| Crystal | Case | Theory | Remark | Result |
|---|---|---|---|---|
| Si–O bond-breaking reaction of H₃PO₄ with the hafnium silicate cluster SiF₃-OHf(OH)₃ in water | microsolvated by 3 extra waters, 1 mol/L etchant, associative route | ωB97M-V/SMD//B3LYP-D4 | this method missed its lab check; includes the metal's uptake of water; the metal may hold too few waters; forms with a further bridge, which can be much lower, were left out | electronic energy of the reactant complex relative to the isolated reactants -141.9 kJ mol⁻¹; electronic energy of the first transition state (Si-O bond formation) relative to the separated reactants -118.1 kJ mol⁻¹; electronic energy of INT1 (adduct) relative to the isolated reactants -142.8 kJ mol⁻¹; electronic energy change from the isolated reactants to transition state 2 (hydrogen transfer) -99.4 kJ mol⁻¹; electronic energy of the adduct intermediate IM2 with respect to the separated reactants -129.9 kJ mol⁻¹; electronic energy of TS3 (Si-O bond cleavage) relative to the separated reactants -81.7 kJ mol⁻¹ |
| aqueous-phase Si–N bond scission by F⁻/NH₄⁺ in the SiN_x model cluster Si(NHSiH₃)(NH₂)₂-NHSiH₃ | 3 additional explicit water molecules, 1 M preassociated etchant, associative pathway | ωB97M-V/SMD//B3LYP-D4 | this method missed its lab check | electronic energy of the reactant complex relative to the isolated reactants -43.2 kJ mol⁻¹; electronic energy of the first transition state (Si-F bond formation) relative to the separated reactants -23.7 kJ mol⁻¹; electronic energy of INT1 (adduct) relative to the isolated reactants -39.3 kJ mol⁻¹; electronic energy change from the isolated reactants to transition state 2 (hydrogen transfer) -21.3 kJ mol⁻¹; electronic energy of the adduct intermediate IM2 with respect to the separated reactants -46.6 kJ mol⁻¹; electronic energy of TS3 (Si-N bond cleavage) relative to the separated reactants -29.8 kJ mol⁻¹ |